Task: estimate the r2SCAN molecular dynamics result for the recoil ejection of Ru from the surface of Ru(0001), with a quarter layer of O in hcp hollows (2×2) (Ru kicked along the outward surface normal with 8.108 eV, bonded by 9 Ru-Ru bonds, 1.23 Å beneath the topmost atom, 1.01 nm² supercell, T = 0 K, single trajectory).
Answer: site-projected magnetic moment of the Ru (atomic spheres) at 14.69 fs 1.84 Bohr magnetons, site-projected magnetic moment of the Ru (atomic spheres) at 27.32 fs 2.35 Bohr magnetons, site-projected magnetic moment of the Ru (atomic spheres) at 43.9 fs 2.65 Bohr magnetons, site-projected magnetic moment of the Ru (atomic spheres) at 61.88 fs 2.78 Bohr magnetons, site-projected magnetic moment of the Ru (atomic spheres) at 82.88 fs 2.93 Bohr magnetons and site-projected magnetic moment of the Ru (atomic spheres) at 109.87 fs 3.07 Bohr magnetons